{"compound": "KMnP", "space_group": "P4/nmm, no. 129", "method": "r2SCAN+rVV10", "mean Bader basin volume (K) [Å³]": 21.7, "mean Bader basin volume (Mn) [Å³]": 13.5, "mean Bader basin volume (P) [Å³]": 31.7}
{"compound": "Sc₃Rh₂Ir", "space_group": "P3̄m1, no. 164", "method": "r2SCAN meta-GGA", "mean Bader basin volume (Sc) [Å³]": 9.9, "mean Bader basin volume (Rh) [Å³]": 22.2, "mean Bader basin volume (Ir) [Å³]": 25.4}
{"compound": "silicon (Si)", "space_group": "P222₁, no. 17", "method": "r2SCAN meta-GGA", "mean Bader basin volume (Si) [Å³]": 20.7}
{"compound": "NaSr₃RuO₆", "space_group": "R3̄c, no. 167", "method": "r2SCAN meta-GGA", "mean Bader basin volume (Na) [Å³]": 7.9, "mean Bader basin volume (Sr) [Å³]": 16.5, "mean Bader basin volume (Ru) [Å³]": 9.7, "mean Bader basin volume (O) [Å³]": 14.5}
{"compound": "Mg₃₀CoCrO₃₂", "space_group": "P4/mmm, no. 123", "method": "r2SCAN+U", "mean Bader basin volume (Mg) [Å³]": 4.5, "mean Bader basin volume (Co) [Å³]": 10.8, "mean Bader basin volume (Cr) [Å³]": 7.6, "mean Bader basin volume (O) [Å³]": 13.9}
{"compound": "AgMnTe2", "space_group": "P21/m", "method": "r2SCAN+rVV10", "mean Bader basin volume (Ag) [Å³]": 21.7, "mean Bader basin volume (Mn) [Å³]": 13.1, "mean Bader basin volume (Te) [Å³]": 34.6}
{"compound": "Ba₂Cm(BO₃)₂Cl", "space_group": "P2₁/m, no. 11", "method": "r2SCAN meta-GGA", "mean Bader basin volume (Ba) [Å³]": 25.5, "mean Bader basin volume (Cm) [Å³]": 17.0, "mean Bader basin volume (B) [Å³]": 1.7, "mean Bader basin volume (O) [Å³]": 15.9, "mean Bader basin volume (Cl) [Å³]": 33.3}
{"compound": "Zr₃C₂", "space_group": "R3̄m, no. 166", "method": "r2SCAN meta-GGA", "mean Bader basin volume (Zr) [Å³]": 16.3, "mean Bader basin volume (C) [Å³]": 14.9}
{"compound": "MnP4", "space_group": "Cc", "method": "r2SCAN meta-GGA", "mean Bader basin volume (Mn) [Å³]": 9.9, "mean Bader basin volume (P) [Å³]": 15.6}
{"compound": "C₈H₁₁N₃O₃S", "space_group": "P1̄, no. 2", "method": "r2SCAN+rVV10", "mean Bader basin volume (C) [Å³]": 9.2, "mean Bader basin volume (H) [Å³]": 5.5, "mean Bader basin volume (O) [Å³]": 17.5, "mean Bader basin volume (N) [Å³]": 14.4, "mean Bader basin volume (S) [Å³]": 5.5}
{"compound": "Ni₂In₂Ga", "space_group": "Immm, no. 71", "method": "r2SCAN meta-GGA", "mean Bader basin volume (Ni) [Å³]": 14.2, "mean Bader basin volume (In) [Å³]": 18.5, "mean Bader basin volume (Ga) [Å³]": 14.5}
{"compound": "C3H7NO2S", "space_group": "P21/c", "method": "r2SCAN+rVV10", "mean Bader basin volume (C) [Å³]": 6.8, "mean Bader basin volume (H) [Å³]": 4.7, "mean Bader basin volume (O) [Å³]": 17.1, "mean Bader basin volume (N) [Å³]": 12.8, "mean Bader basin volume (S) [Å³]": 31.5}
{"compound": "Y₂CuAg", "space_group": "Fm3̄m, no. 225", "method": "r2SCAN meta-GGA", "mean Bader basin volume (Y) [Å³]": 17.0, "mean Bader basin volume (Cu) [Å³]": 25.9, "mean Bader basin volume (Ag) [Å³]": 29.6}
{"compound": "NbOIBrCl", "space_group": "C2, no. 5", "method": "r2SCAN+rVV10", "mean Bader basin volume (Nb) [Å³]": 11.3, "mean Bader basin volume (O) [Å³]": 14.7, "mean Bader basin volume (I) [Å³]": 45.1, "mean Bader basin volume (Br) [Å³]": 35.3, "mean Bader basin volume (Cl) [Å³]": 29.3}
{"compound": "SrCu₅In", "space_group": "I4̄m2, no. 119", "method": "r2SCAN meta-GGA", "mean Bader basin volume (Sr) [Å³]": 16.8, "mean Bader basin volume (Cu) [Å³]": 15.8, "mean Bader basin volume (In) [Å³]": 18.8}
{"compound": "LiTlTiTe₃", "space_group": "P2₁/m, no. 11", "method": "r2SCAN+rVV10", "mean Bader basin volume (Li) [Å³]": 3.7, "mean Bader basin volume (Tl) [Å³]": 31.0, "mean Bader basin volume (Ti) [Å³]": 11.3, "mean Bader basin volume (Te) [Å³]": 40.6}
{"compound": "Sc₆CuIn₅", "space_group": "Cmmm, no. 65", "method": "r2SCAN meta-GGA", "mean Bader basin volume (Sc) [Å³]": 13.4, "mean Bader basin volume (Cu) [Å³]": 24.0, "mean Bader basin volume (In) [Å³]": 30.6}
{"compound": "Zn(H2PO2)2·H2O", "space_group": "P21/c", "method": "r2SCAN meta-GGA", "mean Bader basin volume (Zn) [Å³]": 8.7, "mean Bader basin volume (H) [Å³]": 7.4, "mean Bader basin volume (P) [Å³]": 4.8, "mean Bader basin volume (O) [Å³]": 16.2}
{"compound": "Pt₅Ga", "space_group": "Cmmm, no. 65", "method": "r2SCAN meta-GGA", "mean Bader basin volume (Pt) [Å³]": 16.1, "mean Bader basin volume (Ga) [Å³]": 10.0}
{"compound": "Ba2Rh5Si4", "space_group": "Fmmm", "method": "r2SCAN meta-GGA", "mean Bader basin volume (Ba) [Å³]": 24.0, "mean Bader basin volume (Rh) [Å³]": 20.4, "mean Bader basin volume (Si) [Å³]": 14.3}
{"compound": "TlHSeO₄", "space_group": "P2₁/m, no. 11", "method": "r2SCAN meta-GGA", "mean Bader basin volume (Tl) [Å³]": 30.7, "mean Bader basin volume (H) [Å³]": 1.2, "mean Bader basin volume (Se) [Å³]": 8.3, "mean Bader basin volume (O) [Å³]": 16.8}
{"compound": "C₂₈H₂₈N₂O₈", "space_group": "P1̄, no. 2", "method": "r2SCAN+rVV10", "mean Bader basin volume (C) [Å³]": 8.7, "mean Bader basin volume (H) [Å³]": 6.7, "mean Bader basin volume (O) [Å³]": 16.2, "mean Bader basin volume (N) [Å³]": 14.6}
{"compound": "Fe₂Pd₆Au", "space_group": "C2/m, no. 12", "method": "r2SCAN meta-GGA", "mean Bader basin volume (Fe) [Å³]": 10.8, "mean Bader basin volume (Pd) [Å³]": 15.5, "mean Bader basin volume (Au) [Å³]": 17.8}
{"compound": "KBa2RhH8", "space_group": "P-3m1", "method": "r2SCAN meta-GGA", "mean Bader basin volume (K) [Å³]": 21.5, "mean Bader basin volume (Ba) [Å³]": 27.3, "mean Bader basin volume (Rh) [Å³]": 17.2, "mean Bader basin volume (H) [Å³]": 10.8}